DFT results

Task: estimate the DFT (PBEsol) result for CdPb4Te5 in I4/mmm.
Answer: lowest zone-centre optic mode frequency (negative when imaginary) -39.18 1/cm

Task: estimate the DFT (PBEsol) result for Cd2HgZn3S6 in #156 (+1% biaxial strain in the (10-10) plane).
Answer: calculated min. direct gap 0.729 eV

Q: What does DFT (PBEsol) give for Y3Rh2Ag in #123 (remark: without LO-TO splitting)?
A: The highest Γ-point phonon frequency is 192 1/cm.

Q: What does hybrid DFT (HSE06) give for CdBeZn2S4 in #156?
A: The calculated bandgap energy is 2.94 eV.